compound	space group	system	measured	functional	calculated bandgap [eV]
Cu2Mn3Y	P6/mmm, hexagonal	-	-	r2SCAN	0.00
Mo2CrInO6	R3, rhombohedral	-	-	r2SCANh	2.55
SnV7B8O24	R-3, rhombohedral	-	-	r2SCAN+U	0.00
SnBa2O3	P2_1/c, monoclinic	-	-	r2SCAN	2.44
NiPd3Cu2	Cmmm	-	-	PBEsol	0.00
Cu2Se3	P-1, triclinic	-	-	r2SCAN+rVV10	0.00
BeHgO2	I2_13, cubic	-	-	r2SCAN+rVV10	2.32
KCd2MnO8H4	P-1, triclinic	-	-	HSE06	1.48
AlAgMn2	Fm-3m, cubic	-	-	r2SCAN	0.00
triclinic WO3	P-1	-	band gap = 2.6 eV (δ (triclinic), before transition to ε phase near -40 C)	r2SCAN	2.11
Na21CaZr12O35(NO2)	Cm	-	-	HSE06	4.34
Ti3GaO6	C2/m, monoclinic	-	-	r2SCAN+U	0.00
RuAu2O6	P2_1/c, monoclinic	-	-	r2SCAN+rVV10	0.00
VYI5	C2/m, monoclinic	-	-	r2SCAN+U+rVV10	2.36
Sc3LiRb2S6	P-3m1, trigonal	-	-	HSE06	2.68
divanadium pentoxide (V2O5)	Cm, monoclinic	-	V2O5 (Pmmn): band gap = 2.4 eV	DD-r2SCANH	2.02
GaSi3N5	C2/m	-	-	r2SCAN	4.09
Fe15Pd	Pm-3m	-	-	r2SCAN	0.00
Y4C2SBrCl	P63mc	-	-	r2SCAN	0.76
V8Fe11O30	P-1, triclinic	-	-	r2SCAN+U	0.46
Mn3YO5	P3m1, trigonal	-	-	r2SCAN	0.34
ThPtSn	F-43m	-	-	HSE06 with spin-orbit coupling	0.95
BaHfWO6	P-1	-	-	r2SCAN	4.08
Mn3SiO8	C2/m	-	-	HSE06	2.39
TiSi7C8	P3m1, trigonal	-	-	HSE06	2.97
Na3BP2O8	C2/c, monoclinic	-	-	an optimally tuned hybrid	9.60
MoW2N6	R32, rhombohedral	-	-	r2SCAN	1.17
La2CuSe4O12	P2_1/c, monoclinic	-	-	r2SCAN+U	2.53
bismuth sesquioxide (Bi2O3)	Pnma, orthorhombic	-	Bi2O3 (phase not stated): band gap = 2.8 eV (n-type electrode)	G0W0 with spin-orbit coupling	3.98
Ga3Ti2	P4/m, tetragonal	treated as non-magnetic	-	r2SCAN	0.00
MoSc2MgO6	R3, rhombohedral	-	-	r2SCAN	0.43
SnCu3Li7Na4Te9	C222_1, orthorhombic	-	-	HSEsol	0.85